First-principles data

[PBEsol on HSE06 geometries] diamond cubic Si (Fd-3m), In on Si's site next to interstitial Si, charge 0, spin 1/2, about Cs symmetry, nucleus: Si with 4 Si at 2.36 to 2.37 Å, 4.35 Å from the atom with the most spin, mean of 2 alike (remark: probably depends on the cell's size; the isotropic part lacks core polarization): isotropic ²⁹Si hyperfine coupling a = -53.4 MHz, axial ²⁹Si hyperfine coupling b (A∥ = a + 2b) = -0.61 MHz